| Compound | Symmetry | Method | Energy of formation [eV/atom] |
|---|---|---|---|
| Cd4SSe2Te | P-4m2 | GGA-PBEsol | -0.51 |